Calculations on Al₂Mn₇O₆ in C2/m, No. 12 with PET-OMat-S (machine-learned potential) yield a softest optical mode frequency at q = 0 (negative if unstable) of 18.32 cm^-1.

Calculations on BaCoO₆Ta in P312, No. 149 with PBEsol yield a softest optical mode frequency at q = 0 (negative if unstable) of 58.03 cm^-1.